Q: What does PBEsol on HSE06 geometries give for the magnesium–vacancy complex (Mg<sub>Al</sub>–V<sub>Al</sub>) in α-Al<sub>2</sub>O<sub>3</sub> (charge -1, spin 1/2, about C1 symmetry, nucleus: Al with 6 O at 1.85 to 1.96 Å, 3.98 Å from the atom with the most spin) (remark: the ground state is unsure; the isotropic part lacks core polarization)?
A: The ²⁷Al isotropic hyperfine coupling constant is 5.62 MHz and the ²⁷Al dipolar hyperfine coupling b (A<sub>∥</sub> = a<sub>iso</sub> + 2b) is 2.02 MHz.

Task: estimate the rev-vdW-DF2 result for Cu_5 on clean GaN(10-10) (prior to any reaction with the substrate) (remark: the same calculation in r2SCAN+rVV10 missed its lab check).
Answer: energy of the heaped or upright form less the flat-lying form 0.17 eV

Task: estimate the r2SCAN-D4//ωB97X-D3(BJ) result for gaseous CBr2 (name: dibromomethylene).
Answer: adiabatic IP 8.58 eV

Task: estimate the r2SCAN+rVV10//rev-vdW-DF2 result for the balanced reaction Mo(PF<sub>3</sub>)<sub>6</sub>(g) + 12 NH<sub>3</sub>(g) ⟶ Mo(s) + 18 HF(g) + 6 PH<sub>3</sub>(g) + 6 N<sub>2</sub>(g) (remark: this method missed its lab check, putting depositions too far uphill).
Answer: E<sub>elec</sub>(products) − E<sub>elec</sub>(reactants) 24.68 eV, free energy of reaction, ΔG<sub>r</sub>, at 200 °C and a partial pressure of 1 bar for each gas 10.09 eV, free energy of reaction, ΔG<sub>r</sub>, at 300 °C and a partial pressure of 1 bar for each gas 7.58 eV and free energy of reaction, ΔG<sub>r</sub>, at 400 °C and a partial pressure of 1 bar for each gas 5.06 eV

Task: estimate the r2SCAN-D4//ωB97X-D3(BJ) result for the gas-phase electron-impact dissociative ionization Ta(OH)<sub>3</sub> + e⁻ → OH⁺ + Ta(OH)<sub>2</sub> + 2e⁻ (remark: not checked against measurements; a ground state's spin is unsure).
Answer: thermochemical onset at 0 K 18.13 eV

Task: estimate the rev-vdW-DF2 result for an ordered monolayer of the alcohol C8H18O (R-OH → RO* + ½ H2, R = octyl) on adsorbate-free W(110) surface (3.54 × 10¹⁴ molecules/cm², 1 per cell) (remark: not checked against measurements).
Answer: average reaction energy per adsorbate (uncoated surface and gas as reference, negative = favourable) -2.18 eV, area-normalized reaction energy with respect to the uncoated substrate and the vapor (negative values favorable) -7.7 eV/nm² and bare-surface work function Φ<sub>0</sub> 5.06 eV

Q: What does RPBE give for titanium at the aluminum position (Ti<sub>Al</sub>) in Al<sub>3</sub>Ru<sub>2</sub> [I4/mmm] (Al 2a site) (remark: not checked against measurements)?
A: The E<sub>f</sub> − E<sub>f</sub>,min for Ti sites, Ru-rich limit bounded by zero native defect formation energy is 0.00 eV, the E<sub>f</sub> − E<sub>f</sub>,min for Ti sites, Al-rich limit bounded by zero native defect formation energy is 0.00 eV and the relative formation energy of Ti (most stable site = 0) at chemical potentials midway between the two limits is 0.00 eV.

Q: What does PBEsol + Boltzmann transport with a constant mean free path give for MgIn3 [Pm-3m] (r2SCAN structure) (remark: the same calculation in r2SCAN missed its lab check; the mean Hall coefficient's sign depends on the scattering that is assumed)?
A: The ordinary Hall coefficient R<sub>0</sub> in the weak-field limit at 295 K (negative for electron-like carriers) is 0.307 ×10⁻¹⁰ m³/C.

Task: estimate the LAK on r2SCAN geometries result for a Zn atom (bonded to 4 O at 1.88 to 1.98 Å) in low-density a-InGaZnO<sub>4</sub> (ρ = 5.24 g/cm³) (defect-free quenched configuration #4) (remark: such values missed their lab check; a learned potential made the glass).
Answer: nuclear quadrupole coupling constant C_Q of ⁶⁷Zn 19.8 MHz

Task: estimate the B3LYP-D4/C-PCM result for the intermediate in the aqueous oxidation of the Si-H bond of SiH-H on an edge of a ten-atom cage cut from silicon and capped with H, as on a (100) face (a cluster model of silicon) by H2O2 (3 further explicit waters, etchant at 1 mol/L, multistep oxidation; at this point: adduct).
Answer: r(Si–H_leaving) 1.494 angstrom, Si-O bond length (entering group) 1.933 angstrom and angle between the newly formed bond and the leaving-group bond 89 degrees

Task: estimate the optB88-vdW//PBE0-D3(BJ) result for the gas-phase reaction Si(CH3)3(N(CH3)2) → Si(CH3)3(N(CH2)(CH3)) + H (remark: not checked against measurements).
Answer: ΔH<sub>rxn</sub> at 298 K 366.9 kJ mol⁻¹

Q: What does DD-r2SCAN give for a vacancy of Hf next to a vacancy of O in HfZrO4 [Pc] (an ordered alloy, in its lowest form at each charge) (remark: not checked against measurements)?
A: The relaxation volume ΔV<sub>rel</sub> of the -2 charge state, Fermi energy at the valence band edge is 6.0 Å3, the relaxation volume in charge state -2 with the Fermi level at the conduction band minimum is 1.7 Å3, the ∂E^f/∂ε<sub>biax</sub>, (001) plane, tensile ε > 0, q = -2, E<sub>F</sub> = VBM is -6 meV/% and the formation energy change per unit tensile strain under [100] uniaxial stress, q = -2, E<sub>F</sub> at the valence band maximum is 26 meV/%.

Task: estimate the r2SCAN meta-GGA result for ThCr2Si2-type SrPd2Sb2 [I4/mmm] (r2SCAN structure).
Answer: product of bulk resistivity and electron mean free path for current along a, with constant mean free path 18.4 ×10⁻¹⁶ Ω m², ρ₀λ product along c (constant mean free path approximation) 11.7 ×10⁻¹⁶ Ω m² and resistivity scaling figure of merit ρλ (constant-λ approximation, from orientation-averaged σ) 15.5 ×10⁻¹⁶ Ω m²

Task: estimate the r2SCAN-D4/SMD//B3LYP-D4 result for B(OH)<sub>2</sub>(NHBH<sub>2</sub>) + H<sub>2</sub>O → BH<sub>2</sub>(NH<sub>2</sub>) + B(OH)<sub>3</sub> (in water) (1 M undissociated species in pure water, implicit solvent only) (remark: checked against only a few measurements).
Answer: reaction Gibbs energy Δ<sub>r</sub>G at 25 °C -48.3 kJ mol⁻¹

Task: estimate the PBEsol on r2SCAN geometries result for vacancy-assisted gold migration in Si<sub>2</sub>Ta [P6<sub>2</sub>22] (occupying the Si lattice site, associated with a missing Si atom) (remark: not checked against measurements; activation energies built on it missed their lab check).
Answer: migration energy in the (001) plane 0.89 eV, upper bound on the migration barrier for three-dimensional diffusion 0.92 eV and maximum saddle-point energy of the dopant-moving jumps, with the lowest dopant–vacancy pair as zero 0.83 eV

Q: What does DD-RSH-CAM give for interstitial Ar in InAl7N8 [Cm] (an ordered alloy)?
A: The nearest-neighbour Ar–N distance, charge state +2 is 1.76 angstrom, the nearest-neighbour Ar–N distance, charge state +1 is 2.06 angstrom and the nearest-neighbour Ar–Al distance, charge state 0 is 2.11 angstrom.

Task: estimate the transition-state theory on optB88-vdW//r2SCAN+rVV10 result for the reaction O-[C4H12NSi]* + Hf(NMe2)4 → O-Hf(NMe2)3* + [C4H12NSi]NMe2* (Hf(NMe2)4 = tetrakis(dimethylamido)hafnium) at a full inhibitor layer of bis(dimethylamino)dimethylsilane (bound by SiMe2(NMe2)2 + H* → SiC4H12N* + C2H7N; 2.3 per nm²) on hydroxylated m-ZrO<sub>2</sub>(-111) with 4.5 bridging OH/nm² (1.33 nm² slab cell, gas phase at 10 Pa) (remark: not checked against measurements; from a constrained structure, not a true saddle; the reference layer relaxed to a lower form; with estimated vibrations).
Answer: Arrhenius activation energy of the reaction from the adsorbed state at 250 °C 3.99 eV, log10 of the first-order rate constant for reaction of the adsorbed species, in s⁻¹, at 250 °C -31.4 and log10 of the reactive sticking coefficient at 250 °C -44.2

Q: What does HSE06 on r2SCAN+rVV10 geometries give for rutile-structured TiO<sub>2</sub> with Ti-site co-substitution of 1 La and 1 Sb per 8-f.u. supercell (lowest-energy configuration found, zero stress, space group C2) (remark: not checked against measurements; the rutile cell is partly reconstructed; functionals give different forms of the rutile cell)?
A: The calculated E<sub>g</sub> is 3.87 eV.

Task: estimate the rev-vdW-DF2 result for RuCl2(CO) adsorbed on Ru/Si-terminated CsCl-type RuSi(110).
Answer: minimum bond length from adsorbed-species ruthenium to surface silicon 2.29 angstrom, minimum Ru(ads)-Ru(surf) bond distance 2.85 angstrom, minimum bond length from adsorbed-species chlorine to surface ruthenium 2.44 angstrom, Ru-C bond length of the adsorbed species 1.84 angstrom, C-O bond length of the adsorbed species 1.16 angstrom and Ru-Cl bond length of the adsorbed species 2.35 angstrom

Task: estimate the LC-ωPBE-D3(BJ)/SMD//B3LYP-D4 result for the aqueous reaction H2O2 + H16OSi10 (SMILES O[Si]12[SiH2][SiH]3[SiH2][SiH]([SiH2][SiH]([SiH2]3)[SiH2]1)[SiH2]2) → H2O + H16O2Si10 (SMILES O[Si]12O[SiH2][SiH]3[SiH2][SiH]([SiH2][SiH]([SiH2]3)[SiH2]1)[SiH2]2) (1 M undissociated species in pure water, implicit solvent only) (remark: checked against only a few measurements).
Answer: reaction Gibbs energy Δ<sub>r</sub>G at 25 °C -488.0 kJ mol⁻¹

Task: estimate the RPBE result for Au_Al–V_Al defect complex in Al<sub>2</sub>Au [Fm-3m] (remark: not checked against measurements).
Answer: E<sub>bind</sub> for Al vacancy and Au on Al's site (energy cost of separating the pair) 0.04 eV

Task: estimate the rev-vdW-DF2 result for the reaction cyclo[CCHCH(O)CHCH]* → cyclo[CCCH(O)CHCH]* + H* on Ir(211).
Answer: length of the breaking C-H bond in the transition state 1.45 angstrom, ν<sub>imag</sub> of the transition state (magnitude, slab frozen) 668 cm-1, Bader charge on the adsorbate in the transition state (net) -0.83 e and zero-point energy contribution to the forward activation barrier -0.16 eV

Task: estimate the HSE06 hybrid DFT result for titanium at an interstitial site (Ti<sub>i</sub>) in Si-I (minimum-energy configuration at every charge state) (remark: a charge isn't stable at this strain).
Answer: (+1/0) transition level above the valence band maximum under +2% biaxial (001) in-plane strain, for the lowest-energy orientation 0.821 eV

Task: estimate the PBE0-D3(BJ)//ωB97X-D3(BJ) result for the gas-phase dissociative ionization e⁻ + GeMeEt → GeEt + CH3⁺ + 2 e⁻ (remark: not checked against measurements).
Answer: thermochemical onset at 0 K 12.66 eV